DFT results

Formula  Symmetry  Case  Theory  Result
ordered zinc-blende InGaAs₂  No. 115  diffusion of interstitial Au, q=+1  HSE06  (0 0 1) in-plane migration barrier 0.40 eV
AgVOF₄ (001)  No. 14  F-terminated, with O beneath  r2SCAN  F surface-atom displacement along the outward normal, referenced to the slab center -0.11 angstrom